First-principles data

r2SCAN+U+rVV10 run on RbZnFe2Br8 [No. 12] finished: magnetic moment = 0.75 μB/atom
r2SCAN run on Y4AlGe3 [Pmm2] finished: number of electrons in occupied 4d states per Y atom = 2.1, EF-referenced center of mass of the occupied Y 4d partial DOS = -1.88 eV, number of electrons in occupied 3p states per Al atom = 2.3, EF-referenced center of mass of the occupied Al 3p partial DOS = -2.15 eV, number of electrons in occupied 4s states per Ge atom = 1.3, EF-referenced center of mass of the occupied Ge 4s partial DOS = -8.79 eV
r2SCAN run on Mg6ZnAl [No. 187] finished: atomic volume = 20.1 Å^3/atom
r2SCAN run on Mg3Zn8Ga [No. 160] (remark: metallic, and in good metals electrons carry most of the heat) finished: Pugh's ratio B/G = 3.34, compressional wave velocity = 4.21 km s⁻¹, transverse sound velocity = 1.95 km s⁻¹, vm = 2.19 km s⁻¹, Debye characteristic temperature = 259 K, minimal lattice thermal conductivity (k_min) = 0.71 W m-1 K-1
r2SCAN run on Au7Bi2 [R-3m] finished: colour parameter L* = 81, CIELAB a* (+ red, − green) = 3, b* = 3, CIELAB chroma C* = 4
r2SCAN run on LaFeIrGe2 [I-4m2] finished: atomic volume = 18.6 Å^3/atom
r2SCAN run on SrIrSn3 [No. 107] finished: real dielectric function ε1(633 nm) = 0.31, imaginary part of the relative permittivity at 633 nm = 16
r2SCAN run on Cs2H2As2O7 [C2/c] finished: atomic volume = 17.2 Å^3/atom